DFT results

the reaction (Cp)* + O* → cyclo[CCHCHCHCH]* + OH* on Rh(100)
functional: harmonic transition-state theory on r²SCAN+rVV10//rev-vdW-DF2
remark: the same calculation in rev-vdW-DF2 missed its lab check on barriers
log10 of the forward rate constant in s⁻¹ at 200 °C, per site at unit coverages: -1.0
log10 of the forward rate constant in s⁻¹ at 300 °C, per site at unit coverages: 1.3
log10 of the forward rate constant in s⁻¹ at 400 °C, per site at unit coverages: 2.9
common logarithm of the rate constant of the back reaction in s⁻¹ per site, at 300 °C and unit coverages: 8.6

the reaction CH3OH* → CH3O* + H* on Ru(10-15) precovered with 1.8 (EtCp) per nm², 1.69 nm² cell
functional: harmonic transition-state theory on RPBE//rev-vdW-DF2
log10 of the forward rate coefficient in s⁻¹ at 200 °C: 10.4
log10 of the forward rate coefficient in s⁻¹ at 300 °C: 10.8
log10 of the forward rate coefficient in s⁻¹ at 400 °C: 11.2
common logarithm of the rate constant of the back reaction in s⁻¹ per site, at 300 °C and unit coverages: 1.3